According to HSE06-D3(BJ)//r2SCAN+rVV10 with a ωB97M-V cluster correction, the etch step (*Ge)2(*GeH)Ge(SH) + HF(g) → (*Ge)2(*GeH)GeF + H2S(g) (HF replacing SH) on Ge(100)-(2×1) fully covered by SH–Ge–Ge–H dimers, all oriented the same way within the row (at the Ge that starts bonded to S at 2.27, Ge at 2.45, Ge at 2.46 and Ge at 2.51 Å, whose 2.27 Å bond breaks, 1.28 nm² cell) (remark: not checked against measurements) has a pre-reaction adsorption energy (negative = favorable) of -0.41 eV, a reaction energy from separated reactants to separated products of 0.19 eV, a ΔE_rxn from isolated reactants to adsorbed products (before desorption) of -0.12 eV and a desorption energy of the gas-phase product of 0.30 eV.

According to HSE06-D3(BJ)//r2SCAN+rVV10, the etch step (*O)3Si(SH) + H2O(g) → (*O)2Si(OH)(SH) + *OH (H2O breaking the Si-O back bond) on α-cristobalite SiO2(101) with 4.9 single silanols per nm² (1.63 nm² cell) (remark: not checked against measurements) has a pre-reaction adsorption energy (negative = favorable) of -0.73 eV.